Calculations on the (10-12) surface of KBa2SrRu2O9 [P63/mmc] with DFT (r2SCAN) yield a surface formation energy of 0.7 J m⁻².